Simulation summary

1. LiAuSn2 intermetallic (P-3m1), (10-10) slab, 14.9 Å thick layer: LDA avg. NN distance rNN 2.650 angstrom, film thickness t from the outermost nuclear positions 12.45 angstrom, shortest interatomic distance 2.557 angstrom
2. cubic aluminum phosphide, silicon incorporated on the aluminum sublattice, 1-in-16 replacement: GGA-PBEsol lattice parameter a 5.451 angstrom, average distance from the impurity site to the 4 nearest atoms 2.280 angstrom, lattice volume change on a per-atom basis -1.111 %
3. ordered Hf0.75Zr0.25O2 (I-42m), neutral interstitial hafnium, 24-atom supercell: HSE06@PBE computed widest band gap in the vicinity of the Fermi level 3.074 eV, computed HOMO-LUMO gap 1.336 eV
4. ordered Cd0.5Zn0.5Te (P3m1), antimony incorporated on the cadmium sublattice (site 3 of 3), 1-in-12 replacement: r2SCAN+D3(BJ)-ATM (remark: doubtful: it includes the strain energy of another functional's geometry) substitution energy E_sub 2.8 eV
5. Cd2Hg3ZnSe3Te3 (Cm): Stillinger-Weber (force field) bulk elastic modulus 50 GPa
6. cubic gallium arsenide(110) slab, 4.0 Å thick layer: HSE CBM depth below vacuum 3.4 eV; vs expt.: electron affinity = 4.07 eV (single crystal, (110) face, photoelectric threshold minus gap)
7. FeCoPtNi intermetallic (Pmmm): LAK density of states N(E) averaged over approximately EF ± 0.4 eV 0.483 states/eV per atom, spin polarisation in the vicinity of the Fermi level -49.15 %, maximum spin magnetic moment on a single atom 3.210 μ_B
8. In2CO(11-20) slab (R3m), 3.7 Å thick layer: WC ionization potential (IP) 5.0 eV
9. Si4CGe3 (R3m): MS2 density of states N(E) averaged over approximately EF ± 0.4 eV 0.061 states/eV per atom
10. ordered Zr0.5Ti0.5N(11-20) slab (R-3m), 9.3 Å thick layer: PET-MAD-S 1.6 (machine-learned potential) specific surface energy 2.9 J/m2
11. PtFe3 intermetallic, thin (111)-oriented layer, about 8 Å thick, with gold in place of the outermost platinum: r²SCAN net magnetization 2.2 μ_B/atom
12. RhCo intermetallic (R-3m), (10-11) slab, 6.7 Å thick layer: r²SCAN net magnetization 1.4 μ_B/atom